According to GGA-PBEsol, Zn4SSe3 in Cm (-1% biaxial strain in the (001) plane) has an energy relative to the unstrained cell of 1.395 meV/atom and a mean in-plane stress, positive in tension of -1.046 GPa.